Compound & Symmetry & Method & E$_{form}$ [eV/atom] \\
\hline
ZrNb$_{6}$Zn & P4mm & r²SCAN & -0.04 \\